Calculated properties

| compound | system | theory | remark | result |
|---|---|---|---|---|
| low-density amorphous InGaZnO<sub>4</sub> (5.53 g/cm³) with one O atom replaced by N | O site, originally CN = 3 with r(O–Ga) = 1.81, 1.90 Å and r(O–In) = 2.14 Å | DD-PBE0 | a learned potential made the glass; not checked against measurements, and a related check on crystals missed; one site in one model | E<sub>c</sub> − ε(+/-) 1.44 eV; ε(+/-) − E<sub>v</sub> 2.21 eV |
| amine-functionalized monoclinic HfO<sub>2</sub>(001) with 3.8 NH<sub>2</sub>/nm² and 3.8 OH/nm², both in bridging sites, after HCl adsorption at 5.7 molecules/nm² | A = 1.05 nm² per surface cell | r²SCAN+rVV10 | a rebuilt layer, which a real surface needn't reach; from a provisional projection; the starting surface has a lower form | mean ICOHP per Cl-Hf bond, added Cl with 2 Hf neighbors -2.95 eV; average Cl–Hf ICOBI of added Cl atoms coordinated to 2 Hf 0.43 |
| F<sub>2</sub> on H-covered Ru(0001) (θ_H = 1 ML, fcc hollows) | coverage 0.99 per nm², reacted: split into HF (with H from the surface, unbound) and F (on Ru), 1 F-F bond opened | r²SCAN+rVV10 | - | adsorbate Bader charge (all original atoms) -1.46 e; adsorbate-induced work function change 0.67 eV |
| gas-phase reaction GaF3(NMe3) → GaF3 + NMe3 | - | a collision-limit estimate on PBE0-D3(BJ) | not checked against measurements | log10 of the upper-bound first-order rate constant (s⁻¹) in the high-pressure limit at 200 °C -0.9; log10 of the upper-bound first-order rate constant (s⁻¹) in the high-pressure limit at 300 °C 2.4; log10 of the upper-bound first-order rate constant (s⁻¹) in the high-pressure limit at 400 °C 4.8 |
| non-crystalline SiO<sub>2</sub> with 4.1 surface OH groups per square nanometer | pentakis(dimethylamido)tantalum adsorbed on a full inhibitor layer of acetic acid (bound by AcOH + OH* → C2H3O2* + H2O; 3.4 per nm²), less one molecule per cell,, slab cell with a surface area of 1.45 nm² | r²SCAN+rVV10 | not checked against measurements; one patch of a glass that a learned potential made; the slab has a lower form | molecular adsorption energy (negative if bound) -0.81 eV |
| the aqueous equilibrium [Ni(H2O)6]²⁺ + C3H4N2 ⇌ [Ni(C3H4N2)(H2O)5]²⁺ + H2O | ligand, in any protonation state: imidazole | ωB97M-V/SMD//B3LYP-D4 with 12 explicit outer waters | this method missed its lab check; the method's mean absolute error on like measurements is 1.8 log units | common logarithm of the equilibrium binding constant at 25 °C 5.4; Δ<sub>r</sub>G⦵(25 °C) -30.5 kJ/mol |
| Si(001)-(2×1):H surface, apart from the reacting sites | reaction GaCl3(g) → GaCl2* + Cl* (dissociative adsorption) at the two atoms of one dimer (bare Si and bare Si), lateral cell area of 2.36 nm² | HSE06-D3(BJ)//r²SCAN+rVV10 | not checked against measurements | reaction energy with the separated reactants as the zero of energy, to the product -2.99 eV |
| adatom-bearing Cu(111) | reaction CuCl(PMe3)* → CuCl(PMe3)(g) at the added Cu atom (originally bonded to 3 Cu), A = 1.37 nm² per surface cell | r²SCAN+rVV10 | not checked against measurements | E<sub>des</sub> of the etch product 2.12 eV |
| ZnO | nearest-neighbor N<sub>O</sub>–V<sub>O</sub> pair, charge -1, atom: O with 4 Zn at 1.96 to 2.03 Å, 3.2 Å from the defect | DFT (r2SCAN) | - | net Bader charge on O in the ground state -1.28 e; Δq<sub>Bader</sub>(O) relative to the pristine bulk -0.01 e |
| gas-phase dissociative electron attachment e⁻ + n-C3F7 → C2F4⁻ + CF3 | parent molecule: heptafluoropropyl radical | r²SCAN-D4//ωB97X-D3(BJ) | not checked against measurements | 0 K thermochemical limit for the reaction 1.67 eV |
| gas-phase dissociation BuPO3H2⁻ → CH3CH2CH2CH2P(O)OH⁻ + OH | parent molecule: butylphosphonic acid | ωB97M-V//ωB97X-D3(BJ) | not checked against measurements; more diffuse functions might bind the anion more; the ion is at best metastable | dissociation energy at 0 K 2.81 eV |
| gas-phase reaction Al(C2H5)I2 → Al(C2H5)I + I | - | rev-vdW-DF2//PBE0-D3(BJ) | not checked against measurements | reaction enthalpy at 298 K 321.2 kJ/mol |